* *SiClI3 → *SiI3 + *Cl on the Ni/Si-terminated NiSi(111) facet: harmonic transition-state theory on RPBE//rev-vdW-DF2 (remark: the path may rise further; a lower path, on which other bonds change too, may exist; only an estimate, as no saddle converged) log10 of the reverse rate constant in s⁻¹ at 300 °C, per site at unit coverages -6.0, log10 of the reactive sticking coefficient at 300 °C -13.3
* the reaction CH2CH* → CH2* + CH* on Si-terminated PtSi(011) (axes b < a < c): harmonic transition-state theory on rev-vdW-DF2 (remark: this method missed its lab check on barriers; the surface itself rearranges) log10 of the reverse rate constant in s⁻¹ at 300 °C, per site at unit coverages 6.4
* surface step AlH(CH3)2Cl* + TaCl4* → Al(CH3)2Cl* + TaHCl4* on the aluminum-terminated (110) face of Al3Ta: harmonic transition-state theory on RPBE//rev-vdW-DF2 (remark: the barrier may be too low, as DFT didn't follow the whole path; a much lower path may exist) log10 of the reverse rate constant in s⁻¹ at 300 °C, per site at unit coverages -0.7
* reaction MoCpN(CO)* → MoCp(CO)* + N* on Mo(110): harmonic transition-state theory on rev-vdW-DF2 (remark: this method missed its lab check on barriers; close to its periodic image, so may depend on the cell's size) log10 of the reverse rate constant in s⁻¹ at 300 °C, per site at unit coverages 9.3
* bond scission in Mo(HI)(NH)* to give Mo(NH)* and HI* on a β-Mo2N(001) slab terminated by Mo and N atoms: harmonic transition-state theory on rev-vdW-DF2 (remark: this method missed its lab check on barriers; the program warned about an electronic state) log10 of the reverse rate constant in s⁻¹ at 300 °C, per site at unit coverages 10.3
* SiCl3F(a) → SiCl2F(a) + Cl(a) on the Si-terminated (112) face of the tetragonal polymorph of WSi2: harmonic transition-state theory on RPBE//rev-vdW-DF2 (remark: DFT didn't follow the whole path; the saddle is mainly another motion than the bond's breaking) log10 of the reverse rate constant in s⁻¹ at 300 °C, per site at unit coverages -5.3, log10 of the reactive sticking coefficient at 300 °C -11.9
* the reaction CNH* → CN* + H* on Sc/Si-terminated ScSi(010) (axes c < a < b): harmonic transition-state theory on rev-vdW-DF2 (remark: this method missed its lab check on barriers; the program warned about an electronic state) log10 of the reverse rate constant in s⁻¹ at 300 °C, per site at unit coverages -1.8
* HCN* dissociation to CH* and N* on C54-phase TiSi2(131) with mixed Si/Ti termination (indexed with a < b < c): harmonic transition-state theory on rev-vdW-DF2 (remark: this method missed its lab check on barriers) log10 of the reverse rate constant in s⁻¹ at 300 °C, per site at unit coverages -2.3, log10 of the reactive sticking coefficient at 300 °C 0.0
* Al–CH3CH(CH2)CH3 bond scission in Al(CH3CH(CH2)CH3)2I* yielding Al(CH3CH(CH2)CH3)I* and CH3CH(CH2)CH3* on the Al/Sc-terminated Al3Sc(111) slab: harmonic transition-state theory on r2SCAN+rVV10//rev-vdW-DF2 (remark: the same calculation in rev-vdW-DF2 missed its lab check on barriers) log10 of the reverse rate constant in s⁻¹ at 300 °C, per site at unit coverages 5.1, log10 of the reactive sticking coefficient at 300 °C 0.0
* the reaction Si2H6* + Cl* → SiH3SiH2* + HCl* on Si-terminated MnP-type RhSi(011) (axes b < a < c): harmonic transition-state theory on rev-vdW-DF2 (remark: this method missed its lab check on barriers; an adsorbate has partly split; further bonds break past the saddle) log10 of the reverse rate constant in s⁻¹ at 300 °C, per site at unit coverages 5.6
* elementary step NH2* → NH* + H* on NH-precovered Rh(111) (7.9 NH/nm²), slab cell with a surface area of 1.01 nm²: harmonic transition-state theory on rev-vdW-DF2 (remark: this method missed its lab check on clean surfaces' barriers; the barrier may be too high, as the path starts above the reactants' lowest state) log10 of the reverse rate constant in s⁻¹ at 300 °C, per site at unit coverages 6.1
* elementary step SiHCl3* + * → SiHCl2* + Cl* on Mo3Si(110) with Si termination: harmonic transition-state theory on RPBE//rev-vdW-DF2 (remark: DFT didn't follow the whole path) log10 of the reverse rate constant in s⁻¹ at 300 °C, per site at unit coverages 5.2, log10 of the reactive sticking coefficient at 300 °C -6.8